Calculated properties

Compound  Symmetry  Theory  Remark  me* [mₑ]
tetragonal Sr₂CuInO₃S  P4/nmm, #129  GGA-PBEsol  -  0.22
LiGeNO  Pmmn  GGA-PBEsol  -  0.31
hexagonal ordered NaSe₀.₅S₀.₅  P6₃mc, #186  LDA  -  0.31
monoclinic RbTaSI₄  C2, #5  r²SCAN+D3(BJ)+SOC  -  1.36
trigonal In₂Al₄P₅As  P3m1, #156  r²SCAN+D3(BJ)  -  0.34
K2TlIn3Br6  C2  GGA-PBEsol  doubtful  0.52
CdHg2Zn3S6  P3m1  vdW-DF-cx  -  0.09
orthorhombic ordered La₂Se₁.₅S₁.₅  Pmc2₁, #26  r²SCAN  -  0.48
monoclinic Li₃AgBr₃I  Cm, #8  r²SCAN  -  0.38
CdPb2SSe2  Cmc21  GGA-PBEsol  -  0.23
BaB2ZrS3O3  P1  GGA-PBEsol  -  2.36
Zn2ZrTiO6  R3  GGA-PBEsol  doubtful  3.32
cubic ZnTa₂N₄  Fd3̄m, #227  r²SCAN  -  0.22
trigonal Sn₃S₂Se₄  P3m1, #156  LDA  -  0.26
rhombohedral YAuSTe  R3̄m, #166  LDA  -  0.48
tetragonal Rb₂HgGeSe₄  I4̄2m, #121  r²SCAN  -  0.48
monoclinic Ba₄ClF₇  Pm, #6  r²SCAN+D3(BJ)  -  0.52
orthorhombic ordered ZnS₀.₂₅Se₀.₅Te₀.₂₅  Amm2, #38  MS0  -  0.14
tetragonal GaAl₂PAs₂  I4̄m2, #119  GGA-PBEsol  doubtful  0.34
cubic AlVO₄  F4̄3m, #216  GGA-PBEsol  -  3.29
tetragonal B₄PAsSb₂  I4̄2m, #121  TM  -  0.31
Cs2LiRhF6  P-3m1  r²SCAN+D3(BJ)  doubtful  7.25
tetragonal ordered Sc₀.₈Ga₀.₂N  I4/m, #87  GGA-PBEsol  doubtful  0.34
triclinic ordered MgSn₀.₅Ge₀.₅As₁.₅P₀.₅  P1, #1  r²SCAN  -  0.12
NaRbS  P42/mmc  MN15-L  -  0.35
SrAg2Se2  P-3m1  BLYP  -  0.10
triclinic Cs₂Hg₃Hf₂S₈  P1̄, #2  HSE12s  -  0.51
orthorhombic Au₃PS₄  Pmn2₁, #31  optB88-vdW  -  1.34
Ca2MgCrO6  I4/m  OFR2  -  1.05
monoclinic SrLa₂TiO₆  C2/m, #12  r²SCAN  -  1.53
tetragonal ordered CsLiSe₀.₅Te₀.₅  P4mm, #99  MVS  doubtful  0.59
rhombohedral LuGaAl₂S₆  R3m, #160  GGA-PBEsol  -  0.27